Simulation summary

1. SrLaVMoO6 in P21: DFT-r2SCAN formation energy -3.0 eV/atom
2. orthorhombic MgPtSi in Pnma: DFT-r2SCAN density 8.58 g/cm³, energy above competing phases 5 meV/atom, cohesive energy 4.79 eV/atom, states at Fermi level 0.28 per eV per atom
3. hexagonal Cs2KBi in P6_3/mmc: HSE06+D3 formation energy -0.5 eV/atom
4. orthorhombic W3B2C in Cmcm: Meep, on r2SCAN+D4 wire-grid extinction ratio at 248 nm 35.6 dB, wire-grid transmittance at 248 nm 46 %
5. rhombohedral SbSiSe3 in R-3: HSE06+D3 volume 25 Å³/atom
6. tetragonal Ta2Ru4ZnSn in I4_1/amd, (110) surface: DFT-r2SCAN surface energy 2.5 J/m2
7. KLuMg4S6 in R-3m: DFT-HSE06 calculated least direct gap 4.03 eV, density 2.95 g/cm³, energy above competing phases 31 meV/atom
8. CoNi4Be8 in R-3m: DFT-r2SCAN bulk modulus 171 GPa
9. monoclinic PbSnS2 in P2_1/c, temperature: 600, bands: hse06, carriers: electrons, doping: 19: strained cells' levels (r2SCAN, without spin-orbit coupling) electrons' deformation potential 1.8 eV
10. D019 Ti3In in P6_3/mmc: DFT-PBEsol net magnetic moment 0.0 μB/atom
11. NiPtRh2O6 in R3, temperature: 300: Boltzmann equation in r2SCAN+U mean width of the phonons, as a share of their frequency, at 300 K by the Boltzmann equation in r2SCAN+U 0.54 %, share of the lattice thermal conductivity that is tunnelling between modes at 300 K by the Boltzmann equation in r2SCAN+U 0.32 %
12. tetragonal Ca2Y4Zn3 in I4/mmm: DFT-r2SCAN volume 28 Å³/atom
13. triclinic Zn4In15GaO4N16 in P1, (100) surface: r2SCAN+rVV10 surface energy 1.3 J/m2
14. Zn3Al in P4/mmm: DFT-r2SCAN shear modulus 21 GPa, Young's modulus 58 GPa
15. orthorhombic Sr11GaBi6Sb3 in Iba2: r2SCAN+rVV10 formation energy -1.1 eV/atom
16. trigonal Bi4MgS7 in P-3m1: HSE06+D3 highest vibration at Γ, without the longitudinal shift, in HSE06 321 cm⁻¹, share of the strongest infrared line in the strength of all, in HSE06 38 %, strength of the strongest infrared line in HSE06 3633 km/mol per formula unit, strength per volume of all the infrared lines in HSE06 33.94 km/mol per Å³, frequency of the strongest infrared line in HSE06 134 cm⁻¹